Ca2Pt3AuSn4 in P-4m2, 197Au Mössbauer spectrum by r²SCAN → quadrupole splitting (Au) 0.27 mm/s, field gradient Vzz (Au) 2.59 ×10²¹ V/m², field gradient's asymmetry (Au) 0.00
Cs3Au2I7 in No. 139, Au-197 Moessbauer spectrometry by r2SCAN+rVV10 → quadrupole splitting (Au) -0.21 mm/s